delta-WN (space group P-6m2), +1.6% [1-100] uniaxial strain
functional: LDA
softest optical mode frequency at q = 0 (negative if unstable): 489.4 cm⁻¹

rhombohedral P5Br2 (space group R-3m)
functional: PBE+D3(BJ)
electronic density of states near the Fermi level (within about 0.2 eV): 0.379 states/eV per atom

rhombohedral ordered Ga0.5In1.5O3 (space group R3)
functional: LDA
ΔE_f: -1.99 eV atom⁻¹

monoclinic ScYGaN3 (space group Cm)
functional: SevenNet-l3i5 (machine-learned potential)
softest optical mode frequency at q = 0 (negative if unstable): 100.8 cm⁻¹